First-principles data

r2SCAN+rVV10 gives an isolated Mo adatom on a pseudomorphic Pt monolayer on W(110) (remark: not checked against measurements; a lower route may have been missed; functionals disagree on its spin; the added element's arrangement is assumed) an E_a for exchange with a surface atom of 0.930 eV.
RPBE predicts that a single Ir adatom on fcc Co(100) (remark: the same calculation in r2SCAN+rVV10 missed its lab check on barriers; probably depends on the cell's size) has an E_a for exchange with a surface atom of 1.037 eV.
PBEsol gives a single Mo adatom on 2 ML pseudomorphic Pd/Mo(110) (remark: not checked against measurements; the search for paths was incomplete; a lower route may have been missed; a lower site may have been missed; the adatom is metastable, as it's lower once it enters or rearranges the surface; it may sink or react before it hops; the adatom is partly embedded, or the surface buckles under it; probably depends on the cell's size; the added element's arrangement is assumed) an E_a for exchange with a surface atom of 0.241 eV.
PBEsol predicts that the W monomer on Ta(110) with a quarter of the first-layer atoms replaced by In (remark: not checked against measurements; the added element's arrangement is assumed) has an E_a for exchange with a surface atom of 1.000 eV.